Computed values

Within HSE06 (partly with r2SCAN force constants) + T-matrix and Boltzmann transport, Nb on Si's site in 3C-SiC (F-43m) (charge +1, no free-carrier scattering, 1e20 defects/cm³) (remark: the same calculation in r2SCAN missed its lab check on dopants that give free carriers; from a small supercell, whose images affect the defect strongly) is found to have a mean rate of pure mass-difference scattering of phonons by defects at 2 THz of 0.42 ns⁻¹, a mean rate of pure mass-difference scattering of phonons by defects at 3 THz of 3.0 ns⁻¹, a mean rate of pure mass-difference scattering of phonons by defects at 4 THz of 16 ns⁻¹, a mean rate of pure mass-difference scattering of phonons by defects at 6 THz of 300 ns⁻¹, a mean rate of pure mass-difference scattering of phonons by defects at 8 THz of 99 ns⁻¹ and a mean rate of pure mass-difference scattering of phonons by defects at 12 THz of 56 ns⁻¹.
Within scalar-relativistic LDA, an isolated system of one neutral tellurium atom and one neutral iridium atom (most stable electronic state found, E = 0 for the dissociated atoms) (remark: not checked against measurements) is found to have a pair potential V(r) at r = 0.4 Å of 8583.4 eV, a pair potential V(r) at r = 0.45 Å of 5964.1 eV, a pair potential V(r) at r = 0.5 Å of 4289.7 eV, a pair potential V(r) at r = 0.6 Å of 2379.6 eV, a pair potential V(r) at r = 0.7 Å of 1367.7 eV and a pair potential V(r) at r = 0.8 Å of 808.4 eV.
The reaction Si-H* + MoO2Cl2 → Si-MoO2Cl* + HCl (ligand exchange on a hydrogen-ended surface) on H:Si$_{0.5}$Ge$_{0.5}$(100)-2×1 (two H per dimer, one on each atom) (1.22 nm² surface cell) was studied in r2SCAN+rVV10 (remark: one random arrangement of the alloy), where its R(H-Cl) in the transition-state geometry, new bond equals 1.53 angstrom, its R(Mo-Si) in the transition-state geometry, new bond equals 2.68 angstrom, its d(Si–H) at the TS (bond cleaved) equals 1.89 angstrom, its d(Mo–Cl) at the TS (bond cleaved) equals 2.64 angstrom and its lower-bound estimate of the transition structure's imaginary frequency equals 493 cm⁻¹.
Within r2SCAN+rVV10, a shorted VN/BaTiO$_3$/VN ferroelectric capacitor (tetragonal P4mm film, all layers (001)-oriented) (17 cation planes thick, ending in TiO2, rock-salt VN strained to fit the film, abrupt single-domain model, planes counted from the interface that the polarization points away from) (remark: not checked against measurements) is found to have a cation–anion polar displacement along the film normal in cation plane 13 of 0.12 angstrom, a cation–anion polar displacement along the film normal in cation plane 14 of 0.09 angstrom, a cation–anion polar displacement along the film normal in cation plane 15 of 0.09 angstrom, a cation–anion polar displacement along the film normal in cation plane 16 of 0.08 angstrom and a cation–anion polar displacement along the film normal in cation plane 17 of 0.03 angstrom.
Within HSE06 + one-dimensional multiphonon theory, Ge on Si's site next to a vacancy of Si in diamond cubic Si (Fd-3m) (net spin 1 μB at charge +1 and 0 μB at charge 0) (remark: the spin is unsure; a lower electronic state was found; near or past the s-wave limit, so it only shows fast capture; such values missed their lab check badly, and real capture can be far faster) is found to have a hole-capture cross section of the 0 charge state at room temperature, direct multiphonon process of 2.6e-14 cm², a hole-capture cross section of the 0 charge state at 150 K, direct multiphonon process of 2e-14 cm², a hole-capture cross section of the 0 charge state at 450 K, direct multiphonon process of 2.4e-14 cm², a hole capture coefficient C$_p$ at room temperature by direct multiphonon capture, initial charge state 0 of 4.1e-07 cm³/s and an activation energy of the hole capture cross section near 300 K for charge state 0 of 0.00 eV.
Within r2SCAN+rVV10, the reaction O-H* + AlCl3 → O-AlCl2* + HCl (first ligand exchange) on amorphous SiO$_2$ with 4.1 OH groups per square nanometer (1.45 nm² surface cell) (remark: one patch of a glass that a learned potential made) is found to have a new Al-O bond length in the product of 1.74 angstrom.
Rh$_2$Al$_9$ (P2$_1$/c, monoclinic) was studied in RPBE//rev-vdW-DF2, where its formation enthalpy at 298 K including harmonic vibrational contributions equals -0.489 eV atom⁻¹.
Bis(tert-butylimido)bis(dimethylamido)molybdenum adsorbed on a full inhibitor layer of bis(dimethylamino)dimethylsilane (bound by SiMe2(NMe2)2 → SiC6H17N2* + ½ H2; 2.0 per nm²), less one molecule per cell, on bare Mo(110) (1.54 nm² cell) was studied in transition-state theory on r2SCAN+rVV10 (remark: not checked against measurements; the inhibitors move aside, over an unknown barrier; with estimated vibrations), where its Arrhenius E$_a$ for molecular desorption at 250 °C equals 1.59 eV, its log10 of the attempt frequency for molecular desorption in s⁻¹ at 250 °C equals 23.3, its lg(k$_{des}$/s⁻¹), molecular desorption, T = 150 °C equals 4.3, its lg(k$_{des}$/s⁻¹), molecular desorption, T = 250 °C equals 7.9 and its lg(k$_{des}$/s⁻¹), molecular desorption, T = 350 °C equals 10.4.
Within PBEsol, polar orthorhombic (Pca21) Hf0.5Zr0.5O2 with Ga on 6.25% of the cation sites and compensating vacancies on 1.56% of the O sites ((111) film at -1% biaxial strain, one quasi-random Hf15Zr15Ga2O63 cell, uniform polarization reversal through the tetragonal structure) (remark: the same calculation in r2SCAN+rVV10 missed its lab check; the tetragonal structure is distorted; real films switch at far lower fields) is found to have an intrinsic coercive field from max. dE/dP along the path, forward switching of 11.1 MV/cm and an E$_c$ (intrinsic, max. path slope, backward) of 5.5 MV/cm.
the bond-breaking step that turns adsorbed CH$_3$ into adsorbed CH$_2$ plus hydrogen adatom on Al/Ir-terminated IrAl(110) was studied in rev-vdW-DF2, where its transition-state C–H bond length for the bond being broken equals 1.55 angstrom, its magnitude of the TS imaginary frequency with the slab atoms held fixed equals 749 cm⁻¹, its q$_{Bader}$(ads) at the TS equals -0.36 e and its ΔZPE‡ (forward) equals -0.13 eV.
An O atom (bonded to 1 In, 1 Ga and 2 Zn; 3.31 Å from the defect) at an O vacancy (charge 0; the missing O was bonded to 1 In, 1 Ga and 1 Zn; nearest metals Ga at 1.5 Å, Zn at 1.8 Å, In at 1.8 Å, In at 3.4 Å and Zn at 3.4 Å) in a-InGaZnO$_4$ obtained at a quenching rate of 3 K ps⁻¹ was studied in r2SCAN (remark: not checked against measurements; a learned potential made the glass; with the core hole its sign may differ), where its initial-state oxygen 1s core-electron binding energy minus its mean value in the film without defects equals 0.61 eV and its initial-state O 1s core-level shift (CLS) from the same atom's binding energy in the pristine structure equals 0.10 eV.
The reaction MoO2Cl2 → MoO2Cl* + Cl* at a full inhibitor layer of acetic acid (bound by AcOH → C2H3O2* + ½ H2; 6.8 per nm²) on clean cobalt (0001) surface (1.47 nm² supercell) was studied in r2SCAN+rVV10 (remark: not checked against measurements), where its ΔE$_{rxn}$ (separated reactants → adsorbed products) equals -0.04 eV.
Co_Ti at the (001) stacking fault in titanium disilicide (Fddd, orthorhombic) (R = 1/4[110], b < a < c setting) was studied in PBEsol on r2SCAN geometries (remark: not checked against measurements), where its segregation energy at the site closest to the fault plane (negative = bound) equals -0.120 eV and its segregation energy at the lowest-energy site near the fault (negative = bound) equals -0.147 eV.
GaN (wurtzite), Y content 8.33% of cation sites (film orientation (0001), -2% biaxial strain, Ga$_{44}$Y$_4$N$_{48}$ simulation cell, one quasi-random structure) was studied in r2SCAN+rVV10 (remark: the same calculation in HSE06 missed its lab check), where its calculated E$_{gap}$ (counting any defect levels) equals 2.45 eV.
The vacancy-Ge pair ($\mathrm{Va_{Al}}$–$\mathrm{Ge_{Al}}$) in α-alumina (charge +1, spin 3/2, about C3 symmetry, nucleus: Al with 6 O at 1.79 to 2.04 Å, 1.94 Å from the atom with the most spin, mean of 3 alike) was studied in PBEsol on HSE06 geometries (remark: a state with opposed spins is lower; the ground state is unsure; the sign means little, as η is near 1), where its ²⁷Al C$_Q$ equals 2.58 MHz.
breakdown of Ti(NH$_3$)Cl$_4$ already adsorbed on N/Ti-terminated TiN(100) into TiCl$_4$* and NH$_3$* was studied in RPBE//rev-vdW-DF2 (remark: only an estimate, as no saddle converged), where its energy barrier for the surface reaction from the adsorbed initial state equals 0.59 eV.
gaseous Pt(CH3)2(CO)2 (10 Pa mixed with 100 Pa of N$_2$) was studied in unimolecular rate theory on r2SCAN-D4//PBE0-D3(BJ) (remark: the same calculation in ωB97M-V missed its lab check on main-group rates), where its log k upper limit (base 10, k in s⁻¹) for total one-step unimolecular decomposition at 100 °C equals -4.0, its log k upper limit (base 10, k in s⁻¹) for total one-step unimolecular decomposition at 200 °C equals 0.5, its log k upper limit (base 10, k in s⁻¹) for total one-step unimolecular decomposition at 300 °C equals 3.0, its log k upper limit (base 10, k in s⁻¹) for total one-step unimolecular decomposition at 400 °C equals 4.4 and its T at which k$_{uni}$,max = 0.01 s⁻¹ (upper bound, all one-step unimolecular decomposition channels) equals 140 °C.
The reaction Hf(NEtMe)4 → C12H31HfN4* + H* (by C-H scission; Hf(NEtMe)4 = tetrakis(ethylmethylamido)hafnium) at a full inhibitor layer of pyridine (bound by pyridine → C5H4N* + ½ H2; 4.7 per nm²) on clean tungsten (110) surface (1.48 nm² supercell) was studied in rev-vdW-DF2//r2SCAN+rVV10 (remark: not checked against measurements; an unconfirmed saddle; the inhibitors move aside, over an unknown barrier), where its apparent activation energy relative to the separated reactants equals 1.59 eV, its reaction barrier from the adsorbed state equals 2.21 eV and its change in transition-state energy due to the inhibitor (inhibited − uninhibited, most favorable site on each) equals 4.42 eV.
the gas-phase dissociative electron attachment e⁻ + V(OMe)2 → V(OMe)⁻ + OCH3 was studied in PBE0-D3(BJ)//ωB97X-D3(BJ) (remark: not checked against measurements), where its 0 K thermochemical limit for the reaction equals 4.07 eV.
Within HSE06-D3(BJ)//r2SCAN+rVV10, the reaction SiH2Cl* → SiH2* + Cl* (decomposition of an adsorbed fragment; the group's Cl moves to a surface Ge atom that is bonded to its site, and its Si atom bonds to a surface Ge atom that is bonded to its site) at neighbouring atoms of two dimers in one row (Ge-SiH2Cl and Ge-Cl) on clean Ge(001)-(2×1) apart from the reaction site (2.56 nm² surface cell) (remark: r2SCAN+rVV10 missed its lab check on barriers) is found to have an activation barrier of 0.69 eV and an energy barrier of the reverse step of 0.46 eV.
Within r2SCAN, V_O containing one H in amorphous In_1Ga_1Zn_4O_x (total charge +1, r(H–Zn) = 1.75 Å, r(H–In) = 1.93 Å, r(H···O) = 2.81 Å to the nearest O) (remark: a learned potential made the glass; this method's wavenumbers just missed their lab check) is found to have a frequency of the highest harmonic H mode of 1402 cm⁻¹ and a Bader charge of the hydrogen atom of -0.45 e.
Within ωB97M-V//PBE0-D3(BJ), the gas-phase reaction CHCF → CCF + H is found to have a molar reaction enthalpy at 298 K of 556.7 kJ mol⁻¹.
Within scalar-relativistic MP2, an isolated system of one neutral bromine atom and one neutral xenon atom (energy: CM frame, scattering: classical, potential: repulsive part, state: lowest found) (remark: not checked against measurements) is found to have a momentum transfer cross-section σ$_{mt}$ at a collision energy of 100 eV of 5.58 Å² and a momentum transfer cross-section σ$_{mt}$ at a collision energy of 300 eV of 3.39 Å².
Within ωB97X-D3(BJ), gaseous Ta(NEtMe) (name: (ethylmethylamido)tantalum) is found to have a zero point energy (ZPE) of 3.007 eV.